a (010)-oriented Pb2CaTe3 surface in Immm (t_film = 9.6 Å) was studied in hybrid DFT (HSE06), where its calculated band-gap energy equals 1.58 eV.
Within rev-vdW-DF2+U+SOC, Al3CrZn2O8 in R-3m is found to have a calculated maximum gap around the Fermi energy of 3.763 eV and a calculated E_LUMO − E_HOMO of 3.763 eV.
A Si-on-Al substitution (site 3 of 5) in Al5InAs2Sb4 in P3m1 (on 1 of 20 sublattice sites) was studied in DFT (LDA) (remark: doubtful: the moment doesn't fit the electron count, so bands are partly filled on this k-mesh), where its total magnetic moment per cell equals 0.567 μ_B and its maximum local spin moment equals 0.077 μ_B.
A S-on-O substitution (site 1 of 2) in TaFeNi2O6 in R3 (on 1 of 24 sublattice sites) was studied in revPBE0, where its calculated maximum gap around the Fermi energy equals 3.365 eV, its calculated E_LUMO − E_HOMO equals 3.365 eV, its total magnetic moment per cell equals 20 μ_B and its maximum local spin moment equals 4.120 μ_B.
Within WC, Ga2AgNaS4 in I-4 is found to have a calculated maximum gap around the Fermi energy of 1.797 eV and a calculated E_LUMO − E_HOMO of 1.797 eV.
Within DFT (r2SCAN), a (10-10)-oriented TiZrGe surface in P-62m (t_film = 18.3 Å) is found to have an average nearest-neighbor distance of 2.683 Å, a slab thickness between the outermost nuclei of 16.91 Å and a minimum atomic pair distance r_min of 2.570 Å.
Within PET-OMAD-S (machine-learned potential), Mo4W5Ta in P4/mmm is found to have an elastic stiffness coefficient c44 of 96.58 GPa, a ν (Hill average) of 0.330, a polycrystalline longitudinal sound velocity of 5.095 km s⁻¹, a polycrystalline transverse sound velocity of 2.565 km s⁻¹ and a Debye temperature from elastic constants of 341.9 K.
Within DFT-PBEsol, a neutral La antisite on the Lu site (site 1 of 2) in LuLa3O6 in R-3 (vs. pure elements, 40 atoms/cell) is found to have a defect formation enthalpy ΔH_f of 0.44 eV.
Within MACE-MPA-0 (machine-learned potential), ZnBa2NSb in P21/m is found to have a B_0 of 36 GPa.
A Mn-on-Ti substitution in NbTiSi2As2 in P4mm (on 1 of 4 sublattice sites) was studied in PBEsol+SOC, where its average DOS within approximately ±0.4 eV of the Fermi level equals 0.338 states/eV per atom, its total magnetic moment per cell equals 1.399 μ_B, its maximum local spin moment equals 1.740 μ_B and its maximum absolute site-resolved orbital moment m_orb equals 0.032 μ_B.
a (010)-oriented ordered Cd0.2Zn0.8Te surface in Cm (t_film = 8.7 Å) was studied in DFT-PBEsol, where its ionization potential equals 5.21 eV.
a (110)-oriented ordered Ga0.5Al0.5Sb surface in I-42d (t_film = 17.4 Å) was studied in MS0, where its E_vac − E_CBM equals 4.00 eV.
ordered Mg0.2Zn0.8S0.8Te0.2 in R3m was studied in PET-MAD-S 1.6 (machine-learned potential), where its frequency of the lowest Γ-point optical mode (negative values denote imaginary frequencies) equals 37.07 cm⁻¹.
Within MACE-MPA-0 (machine-learned potential), Ta3TiZrSi4 in P21 is found to have an average volume per atom of 16.4 Å^3/atom.
Within PBEsol+DMFT, a (010)-oriented Mo2WTa surface in Immm (t_film = 6.7 Å) is found to have a largest lasting magnetic moment of any d shell in the paramagnetic regime of 0.177 μ_B, a largest instantaneous d-shell moment m_inst of 1.796 μ_B and a mass enhancement factor of 1.072.
Within hybrid DFT (HSE06), a neutral vacant Zr site (site 1 of 2) in SnZr4C2Sb in P-6m2 (32 atoms/cell) is found to have an average DOS within approximately ±0.4 eV of the Fermi level of 0.326 states/eV per atom.